Simulation summary

| Formula | Symmetry | Theory | Mean W-site bond distance (CN = 4) [Å] |
|---|---|---|---|
| Pb2WO5 | No. 12 | DFT-r2SCAN | 1.782 |
| WGeSiO6 | No. 3 | DFT-r2SCAN | 1.871 |